{"formula": "In-doped tetragonal (P42/nmc) ZrO2 with In on 6.25% of cation sites and compensating vacancies on 1.56% of O sites", "case": "-2% biaxial strain relative to the polar phase's (001) plane, lowest-energy orientation for this phase, one Zr30In2O63 SQS cell", "xc": "r²SCAN+rVV10", "volume/cation [Å3]": 32.87, "average in-plane normal stress, (σ1 + σ2)/2, tension positive [GPa]": -7.2}
{"formula": "ZrO2 (polar orthorhombic Pca2₁) doped with Ca on 3.12% of the cation sublattice and charge-balanced by vacancies on 1.56% of O sites", "case": "zero external stress, single Zr31CaO63 SQS cell, concerted ferroelectric switching by O migration across the cation layers via Pbcm", "xc": "r²SCAN+rVV10", "transition-state cell volume normalised by the number of cation sites [Å3]": 33.27, "theoretical VBM–CBM gap (at the transition state) [eV]": 3.67}
{"formula": "wurtzite GaN with Ca on 8.33% of the cation sites and Si on 8.33% of the cation sites", "case": "stress-free, one quasi-random Ga40Ca4Si4N48 cell", "xc": "r²SCAN+rVV10", "volume/cation [Å3]": 23.12, "unit-cell c/a ratio": 1.628, "internal parameter u averaged over the cell": 0.3770}
{"formula": "antipolar Pbca phase of ZrO2 with Fe substituted on 6.25% of the cation sites and 1.56% of the O sites vacant for charge compensation", "case": "cell and ions relaxed to zero stress, single Zr30Fe2O63 SQS cell", "xc": "r²SCAN+rVV10", "volume/cation [Å3]": 33.48, "net spin magnetization per simulation cell (FM initial moments) [μ_B]": 10}
{"formula": "Hf0.5Zr0.5O2 (polar orthorhombic Pca2₁) doped with Sc on 6.25% of the cation sublattice and charge-balanced by vacancies on 1.56% of O sites", "case": "+3% biaxial strain relative to the polar phase's (001) plane, lowest-energy orientation for this phase, one Hf15Zr15Sc2O63 SQS cell", "xc": "r²SCAN+rVV10", "volume/cation [Å3]": 34.68, "average in-plane normal stress, (σ1 + σ2)/2, tension positive [GPa]": 8.8}
{"formula": "Y/Ge co-doped Hf0.5Zr0.5O2 (6.25/3.12 cat.%, antipolar o-phase, Pbca) with 1.56% of its O sites vacant for charge balance", "case": "cell and ions relaxed to zero stress, single Zr15Hf14Y2GeO63 SQS cell", "xc": "r²SCAN+rVV10", "volume/cation [Å3]": 33.45}
{"formula": "non-polar orthorhombic (Pbcn) Hf0.75Zr0.25O2 with uncompensated vacancies on 3.12% of the O sites", "case": "cell and ions relaxed to zero stress, single Hf24Zr8O62 SQS cell", "xc": "r²SCAN+rVV10", "volume/cation [Å3]": 36.02}
{"formula": "Gd/Ga co-doped Hf0.5Zr0.5O2 (6.25/6.25 cat.%, antipolar o-phase, Pbca) with 3.12% of its O sites vacant for charge balance", "case": "cell and ions relaxed to zero stress, single Hf14Zr14Gd2Ga2O62 SQS cell", "xc": "r²SCAN+rVV10", "volume/cation [Å3]": 33.59}
{"formula": "ZrO2 (polar orthorhombic Pca2₁) doped with Sr on 3.12% of the cation sublattice and charge-balanced by vacancies on 1.56% of O sites", "case": "-3% biaxial strain relative to the polar phase's (001) plane, lowest-energy orientation for this phase, one Zr31SrO63 SQS cell", "xc": "r²SCAN+rVV10", "volume/cation [Å3]": 33.61, "average in-plane normal stress, (σ1 + σ2)/2, tension positive [GPa]": -4.7}
{"formula": "Li-Sc co-doped wurtzite ZnO with 25% Li and 25% Sc on the cation sites", "case": "cell and ions relaxed to zero stress, single Zn24Li12Sc12O48 SQS cell", "xc": "r²SCAN+rVV10", "volume/cation [Å3]": 23.19, "unit-cell c/a ratio": 1.364, "internal parameter u averaged over the cell": 0.4394}
{"formula": "wurtzite AlN with B on 4.17% of the cation sites", "case": "(0001) film at +1% biaxial strain, one quasi-random Al46B2N48 cell, lowest unconstrained path found for polarization reversal in 48 formula units", "xc": "r²SCAN+rVV10", "transition-state cell volume normalised by the number of cation sites [Å3]": 20.87, "c/a ratio in the transition-state geometry": 1.598, "theoretical VBM–CBM gap (at the transition state) [eV]": 4.36}
{"formula": "Pca2₁ Hf0.5Zr0.5O2 with 18.8% Ti on the cation sites", "case": "cell and ions relaxed to zero stress, single Hf13Zr13Ti6O64 SQS cell", "xc": "r²SCAN+rVV10", "volume/cation [Å3]": 32.72, "avg. polar displacement of anions vs. ideal fluorite lattice sites [Å]": 0.265}
{"formula": "Ca-Si co-doped wurtzite AlN with 25% Ca and 25% Si on the cation sites", "case": "zero external stress, single Al24Ca12Si12N48 SQS cell, concerted ferroelectric switching via layered hexagonal geometry", "xc": "r²SCAN+rVV10", "transition-state cell volume normalised by the number of cation sites [Å3]": 22.40, "c/a ratio in the transition-state geometry": 1.310, "theoretical VBM–CBM gap (at the transition state) [eV]": 2.34}
{"formula": "Al-doped wurtzite Zn0.67Mg0.33O with Al on 4.17% of cation sites and charge-compensating vacancies on 2.08% of cation sites", "case": "cell and ions relaxed to zero stress, single Zn29Mg16Al2O48 SQS cell", "xc": "r²SCAN+rVV10", "volume/cation [Å3]": 23.27, "unit-cell c/a ratio": 1.591, "internal parameter u averaged over the cell": 0.3852}
{"formula": "orthorhombic antipolar HfO2 (space group No. 61, Pbca) containing cerium on 6.25% of its cation sites", "case": "+2% biaxial strain relative to the polar phase's (111) plane, lowest-energy orientation for this phase, one Hf30Ce2O64 SQS cell", "xc": "r²SCAN+rVV10", "volume/cation [Å3]": 34.22, "average in-plane normal stress, (σ1 + σ2)/2, tension positive [GPa]": 8.1}
{"formula": "Ca-Ti co-doped wurtzite AlN with 8.33% Ca and 8.33% Ti on the cation sites", "case": "(0001) thin film under +3% biaxial strain, one quasirandom Al40Ca4Ti4N48 supercell", "xc": "r²SCAN+rVV10", "volume/cation [Å3]": 22.71, "unit-cell c/a ratio": 1.493, "internal parameter u averaged over the cell": 0.3968, "average in-plane normal stress, (σ1 + σ2)/2, tension positive [GPa]": 10.2}
{"formula": "zinc blende AlN with Ca on 25% of the cation sites and Ti on 25% of the cation sites", "case": "stress-free, one quasi-random Al24Ca12Ti12N48 cell", "xc": "r²SCAN+rVV10", "volume/cation [Å3]": 24.83}
{"formula": "Ge-doped, O-deficient polar orthorhombic Pca2_1 Hf0.5Zr0.5O2 with Ge on 6.25% of cation sites and uncompensated vacancies on 1.56% of O sites", "case": "zero external stress, single Hf15Zr15Ge2O63 SQS cell, concerted ferroelectric switching by O migration across the cation layers via Pbcm", "xc": "r²SCAN+rVV10", "transition-state cell volume normalised by the number of cation sites [Å3]": 32.74, "theoretical VBM–CBM gap (at the transition state) [eV]": 3.19}
{"formula": "Pca2₁ ZrO2 with 6.25% Si on the cation sites", "case": "+3% biaxial strain relative to the polar phase's (001) plane, lowest-energy orientation for this phase, one Zr30Si2O64 SQS cell", "xc": "r²SCAN+rVV10", "remark": "the best-oriented polar phase is strongly distorted", "volume/cation [Å3]": 35.33, "average in-plane normal stress, (σ1 + σ2)/2, tension positive [GPa]": 6.4}
{"formula": "w-ZnO:Mg with Mg at 16.7% of cation sites", "case": "(0001) thin film under +2% biaxial strain, one quasirandom Zn40Mg8O48 supercell", "xc": "r²SCAN+rVV10", "volume/cation [Å3]": 23.81, "unit-cell c/a ratio": 1.535, "internal parameter u averaged over the cell": 0.3929, "average in-plane normal stress, (σ1 + σ2)/2, tension positive [GPa]": 4.0}
{"formula": "t-phase (P42/nmc) ZrO2 with an uncompensated O-vacancy concentration of 3.12% of O sites", "case": "lattice-matched to the (001) plane of the polar phase at 0% biaxial strain, in its own lowest-energy orientation, Zr32O62 supercell", "xc": "r²SCAN+rVV10", "volume/cation [Å3]": 33.80, "average in-plane normal stress, (σ1 + σ2)/2, tension positive [GPa]": 1.9}
{"formula": "polar orthorhombic (Pca21) Hf0.5Zr0.5O2 with Ge on 6.25% of the cation sites", "case": "(001) film at -3% biaxial strain, one quasi-random Hf15Zr15Ge2O64 cell, uniform polarization reversal with oxygen crossing the cation planes, through Pbcm", "xc": "r²SCAN+rVV10", "transition-state cell volume normalised by the number of cation sites [Å3]": 31.90, "theoretical VBM–CBM gap (at the transition state) [eV]": 4.10}
{"formula": "polar orthorhombic (Pca21) Hf0.5Zr0.5O2 with Ca on 3.12% of the cation sites and compensating vacancies on 1.56% of the O sites", "case": "(001) film at -1% biaxial strain, one quasi-random Zr16Hf15CaO63 cell, uniform polarization reversal with oxygen crossing the cation planes, through Pbcm", "xc": "r²SCAN+rVV10", "transition-state cell volume normalised by the number of cation sites [Å3]": 32.74, "theoretical VBM–CBM gap (at the transition state) [eV]": 3.64}
{"formula": "ZrO2 (polar orthorhombic Pca2₁) doped with Gd on 6.25% of the cation sublattice and charge-balanced by vacancies on 1.56% of O sites", "case": "(001) film, equibiaxial strain 0%, one SQS realization (Zr30Gd2O63), lowest unconstrained path found for polarization switching in 32 f.u.", "xc": "r²SCAN+rVV10", "remark": "4f levels left out", "transition-state cell volume normalised by the number of cation sites [Å3]": 34.39, "theoretical VBM–CBM gap (at the transition state) [eV]": 4.35}
{"formula": "polar orthorhombic (Pca21) Hf0.5Zr0.5O2 with S on 3.12% of the anion sites", "case": "stress-free, single Hf16Zr16O62S2 special quasirandom structure, lowest-barrier path found without constraints for polarization reversal in 32 formula units", "xc": "r²SCAN+rVV10", "transition-state cell volume normalised by the number of cation sites [Å3]": 34.05, "theoretical VBM–CBM gap (at the transition state) [eV]": 3.21}
{"formula": "polar orthorhombic (Pca21) Hf0.5Zr0.5O2", "case": "(001) film at -2% biaxial strain, one quasi-random Hf16Zr16O64 cell", "xc": "r²SCAN+rVV10", "volume/cation [Å3]": 32.60, "avg. polar displacement of anions vs. ideal fluorite lattice sites [Å]": 0.303, "average in-plane normal stress, (σ1 + σ2)/2, tension positive [GPa]": -10.3}
{"formula": "layered hexagonal (held flat) AlN with In on 16.7% of the cation sites, with the dopants confined to every second basal plane", "case": "stress-free, Al40In8N48 cell", "xc": "r²SCAN+rVV10", "volume/cation [Å3]": 21.17, "unit-cell c/a ratio": 1.286}
{"formula": "polar orthorhombic (Pca21) Hf0.5Zr0.5O2 with Ba on 3.12% of the cation sites and compensating vacancies on 1.56% of the O sites", "case": "(111) film at +3% biaxial strain, one quasi-random Zr16Hf15BaO63 cell", "xc": "r²SCAN+rVV10", "volume/cation [Å3]": 34.99, "avg. polar displacement of anions vs. ideal fluorite lattice sites [Å]": 0.249, "average in-plane normal stress, (σ1 + σ2)/2, tension positive [GPa]": 8.2}
{"formula": "rock salt AlN with Ga on 66.7% of the cation sites", "case": "stress-free, one quasi-random Ga32Al16N48 cell", "xc": "r²SCAN+rVV10", "volume/cation [Å3]": 17.94}
{"formula": "HfO2 in the centrosymmetric, antipolar orthorhombic Pbca structure", "case": "lattice-matched to the polar phase's (101) plane under -2% biaxial strain, in its own preferred orientation by energy", "xc": "r²SCAN+rVV10", "volume/cation [Å3]": 32.24, "average in-plane normal stress, (σ1 + σ2)/2, tension positive [GPa]": -7.5}
{"formula": "La/Ce co-doped ZrO2 (6.25/3.12 cat.%, antipolar o-phase, Pbca) with 1.56% of its O sites vacant for charge balance", "case": "cell and ions relaxed to zero stress, single Zr29La2CeO63 SQS cell", "xc": "r²SCAN+rVV10", "volume/cation [Å3]": 34.59}
{"formula": "Sr-Ti co-doped wurtzite GaN with 8.33% Sr and 8.33% Ti on the cation sites", "case": "cell and ions relaxed to zero stress, single Ga40Sr4Ti4N48 SQS cell", "xc": "r²SCAN+rVV10", "volume/cation [Å3]": 23.99, "unit-cell c/a ratio": 1.610, "internal parameter u averaged over the cell": 0.3798}